Computed values

According to BEEF-vdW, a Fe dopant on a Mo site (Fe_Mo) (site 3 of 3) in TaMo₃Se₈ (Pm) (1 in 6) has a density of states within about 0.4 eV of the Fermi energy of 0.179 states/eV per atom.
According to r2SCAN, CaMgY₂O₈ (Cm) has an average distance d_avg from Ca to the 7 nearest atoms of 2.427 Å and an average distance d_avg from Mg to the 7 nearest atoms of 2.293 Å.
At the rMS-RPBEl level, Zr₂PtSi₂ (Immm) shows a density of states within about 0.4 eV of the Fermi energy of 0.525 states/eV per atom.
According to mTASK, a P dopant on a S site (P_S) in FrNa₂AsS₄ (I-42m) (1 in 16) has a net magnetic moment of the simulation cell (spin only) of 1.005 μB and a maximum local spin moment of 0.397 μB.
According to BEEF-vdW, a neutral Pd-on-Pt antisite (site 1 of 2) in Ti5Pt4Pd (P4/mmm) (40-atom cell) has a density of states within about 0.4 eV of the Fermi energy of 1.077 states/eV per atom.
According to HSE06, a (10-10) thin film of CoNiGe (about 11 Å thick (on the ordered crystal's own axes)) (remark: doubtful) has a WF of 4.47 eV.
According to HSE06, the In₂Ga₂AlAs₅(100) surface (I-4m2) (6.2 Å film) has a calculated band-gap energy of 0.72 eV.
According to AM05, MgAuAg₃ (C2/c) has a density of states within about 0.4 eV of the Fermi energy of 0.270 states/eV per atom.
According to PET-OMAD-S (machine-learned potential), a Bi dopant on a Te site (Bi_Te) (site 5 of 5) in Zr₄SnSe₅Te₅ (P3m1) (1 in 15) (remark: doubtful: it includes the strain energy of another functional's geometry) has a substitution energy of 1.59 eV.
According to PET-OMAD-S (machine-learned potential), the HfMoN₂(11-20) surface (P-6m2) (8.8 Å film) has a surface energy of 2.29 J/m².
According to PBEsol, a Ni dopant on a Ru site (Ni_Ru) in MgLaRu₂Ge₂ (P4mm) (1 in 8) has a density of states within about 0.4 eV of the Fermi energy of 0.511 states/eV per atom.
According to HISS+SOC, an isolated sheet of UO₂F₂ (R-3m) (4 layers) has an ionization energy of 11.00 eV.
According to MACE-MPA-0 (machine-learned potential), Hg₄Mg₈Te₇SSe₄ (P3m1) has a Θ_D (elastic) of 179.0 K.
At the MS-B86bl level, a neutral Sb vacancy (V_Sb) (site 1 of 3) in MgLa₂Ni₃Sb₄ (P-4m2) (30-atom cell, from the pure elements) (remark: doubtful: it includes the strain energy of another functional's geometry) shows a formation energy E_f of 1.63 eV.
At the r2SCAN level, the neutral S self-interstitial (Sᵢ) in CdZnS₂ (F-43m) (32-atom cell, from the pure elements) shows a formation energy E_f of 1.75 eV.
At the HISS level, NdCoGe₂ (Cmcm) shows a net magnetic moment μ of 0.99 μB per atom.
At the r2SCAN level, In substituting for Pb in beta-LiPb (Pm-3m) (1 in 16) shows a density of states within about 0.4 eV of the Fermi energy of 0.332 states/eV per atom.
At the PBEsol level, Ac₂S₂Te (P-3m1) shows a bulk modulus of 54 GPa.
At the r2SCAN+D3(BJ) level, Se substituting for Ta in 1T-TaS2 (P-3m1) (1 in 9) shows a unit cell dimension a of 3.398 Å, a lattice constant c of 5.878 Å, a mean dopant-site bond length (CN = 6) of 2.432 Å and a change in average atomic volume of 1.340 %.
According to r2SCAN+D3(BJ), Ge substituting for Te in BeTe (F-43m) (1 in 27) has a net magnetic moment of the simulation cell (spin only) of 2 μB and a maximum local spin moment of 0.403 μB.
At the r2SCAN+rVV10 level, the RuNi₅(010) surface (Pmmn) (7.5 Å film) shows a density of states within about 0.2 eV of the Fermi energy of 0.942 states/eV per atom, a near-E_F spin polarization of -52.85 % and a maximum local spin moment of 1.496 μB.
According to r2SCAN, Sb substituting for Bi in NiPtBi2O8 (P2/m) (1 in 4) (remark: doubtful) has a substitution energy of -2.18 eV.
According to PBEsol+D3(BJ), a neutral Ga vacancy (V_Ga) (site 4 of 5) in Ga₅Al₂Sb₇ (R3m) (42-atom cell) has a maximum local spin moment of 0.204 μB.
At the PET-OMat-S (machine-learned potential) level, IrCoNi₂Al₄ (I4mm) shows a bulk modulus of 175 GPa.
At the MACE-MPA-0 (machine-learned potential) level, the AuCu₂Zn(110) surface (Pmm2) (6.5 Å film) shows a surface energy of 0.82 J/m².
At the PBEsol level, a neutral Zn vacancy (V_Zn) (8-fold site) in CaCu₂Zn₉ (P6/mmm) (36-atom cell, from the pure elements) (remark: doubtful) shows a formation energy E_f of 1.04 eV.
According to HSE06, the Hf₂As(10-10) surface (P-62m) (12.5 Å film) has a density of states within about 0.2 eV of the Fermi energy of 0.460 states/eV per atom.
According to HSE06, a Zn dopant on a Cu site (Zn_Cu) in chalcopyrite CuInTe₂ (1 in 8) has a calculated widest gap in the density of states around E_F of 0.894 eV and a calculated occupied-unoccupied gap of 0.000 eV. As measured, undoped CuInTe2 (I-42d) has a band gap of 0.96 eV (approximate).
At the r2SCAN level, a neutral Ru vacancy (V_Ru) in RuRh₃Al₄ (Pmmm) (32-atom cell, from the pure elements) shows a formation energy E_f of 2.19 eV.
At the optB88-vdW level, the (001) surface of BaAgI3 (C2/m) (10.2 Å film) shows an EA of 3.07 eV.
At the LDA level, the (100) surface of BaIrPdIn2 (P4/nmm) (4.7 Å film) (remark: doubtful) shows a density of states within about 0.2 eV of the Fermi energy of 0.526 states/eV per atom.
At the B3PW91 level, BaSbGaS₄ (P2₁/m) shows a calculated widest gap in the density of states around E_F of 3.281 eV and a calculated occupied-unoccupied gap of 3.281 eV.